DFT results

crystal  system  theory  remark  result
rock salt AlN with P on 8.33% of the anion sites  supercell of Al48P4N44, σij = 0 for all components  HSE06 on r2SCAN+rVV10 geometries  this method missed its lab check  calculated band gap (counting any defect levels) 2.8 eV
anion-substituted WZ Zn0.67Mg0.33O ([S] = 8.33% of anions)  zero external stress, random alloy modelled by one Zn32Mg16O44S4 SQS  r2SCAN meta-GGA  the same calculation in HSE06 missed its lab check  calculated band gap (counting any defect levels) 2.1 eV
Eu-doped polar orthorhombic HfO2 (Pca2₁) with Eu on 18.8% of cation sites and charge-compensating vacancies on 4.69% of O sites  zero external stress, random alloy modelled by one Hf26Eu6O61 SQS  r2SCAN+rVV10  not checked against measurements; the polar phase is strongly distorted; a more distorted form of the stress-free polar phase is lower; 4f levels left out  calculated band gap (counting any defect levels) 4.5 eV
4-layer GaSe stack with AbbA BaaB AccA CaaC stacking  atomic planes listed from the bottom, A/B/C for anions and a/b/c for cations  HSE06 on r2SCAN+rVV10 geometries  not checked against measurements  calculated band gap 2.1 eV